First-principles data

When Nb2ScYGe2 in P4mm is calculated with SCAN, the volume is 20.1 Å³/atom.

When SbPO5 in P4/nmm is calculated with PBEsol, the c44 is 62.63 GPa, the highest zone-center phonon frequency of the computed cell is 1131 cm-1, the Poisson's ratio (Voigt–Reuss–Hill average) is 0.277, the polycrystalline longitudinal sound velocity is 7.710 km s⁻¹, the transverse wave speed c_T in a polycrystalline solid is 4.281 km s⁻¹ and the θ_D from elastic constants is 628.9 K.

We ran HISS on Zn3Ag2Mg in P6/mmm and found that its computed VBM–CBM gap is 0.00 eV.

We ran PBEsol on Mo2Nb2CN3 in Pm and found that its wavenumber of the lowest-lying optical phonon at the Brillouin zone centre (negative if imaginary) is 218.5 cm-1, its λ is 0.233 and its electron MFP at 300 K is 11.93 nm.

We ran PBEsol on Cu2IrHf in P4/mmm (in the HfIrRh2 lattice) and found that its in-plane ρλ product is 7.888 10⁻¹⁶ Ω m² and its ρλ figure of merit for c-axis transport is 23.80 10⁻¹⁶ Ω m².

When MgHgZn3Se5 in R3m is calculated with PET-MAD-S 1.6 (machine-learned potential), the wavenumber of the lowest-lying optical phonon at the Brillouin zone centre (negative if imaginary) is 24.03 cm-1, the mean phonon thermal conductivity κ_ph at a temperature of 300 K is 2.316 W/m-K, the κ_L (⊥ c, 300 K) is 3.167 W/m-K, the lattice thermal conductivity parallel to c (300 K) is 0.613 W/m-K and the mean κ_lat of the monoisotopic crystal at T = 300 K is 2.418 W/m-K.

When YCsSe2 in R3m (in the CsScSe2 lattice) is calculated with DSH, the computed VBM–CBM gap is 3.01 eV.

We ran r²SCAN on ZnCdMgS3 in P3m1 ((0001) in-plane biaxial strain of -1.2%) and found that its volume is 22.1 Å³/atom.

We ran r²SCAN+D3(BJ) on AlAsSiSe in P3m1 (+2% [11-20] uniaxial strain) and found that its wavenumber of the lowest-lying optical phonon at the Brillouin zone centre (negative if imaginary) is 69.01 cm-1.

We ran SevenNet-0 (machine-learned potential) on InNi2Nb in P4/mmm and found that its volume is 15.3 Å³/atom.

When ZnIrFeTa in F-43m is calculated with r²SCAN+rVV10, the DOS within ~0.2 eV of E_F is 0.134 states/eV per atom.

We ran PET-MAD-S 1.6 (machine-learned potential) on BaSrAg2P2 in P-3m1 (-3.6% biaxial strain in the (0001) plane) and found that its elastic strain energy is 29.26 meV per atom and its mean biaxial stress (tension positive) is -5.504 GPa.